HISS + one-dimensional multiphonon theory with HSE06 coupling gives Os on Al's site in wurtzite AlN (P63mc) (net spin 1 μB at charge +2 and 0 μB at charge +1) (remark: from an extrapolated curve; such values missed their lab check badly, and real capture can be far faster) a hole trapping cross-section at 300 K, direct multiphonon mechanism, trap charge +1 before capture of 7e-24 cm².